DFT results

r²SCAN+rVV10 run on Re interstitial within a freestanding 2H-MoS2 monolayer (remark: the same atoms are lower as another defect; not checked against measurements) finished: binding energy of the free neutral atom to the sheet (positive if bound) = 2.71 eV
HSE06 run on K atom adsorbed on the surface of a freestanding 1T-HfSe2 monolayer (remark: depends on the cell's size; not checked against measurements) finished: binding energy of the free neutral atom to the sheet (positive if bound) = 2.36 eV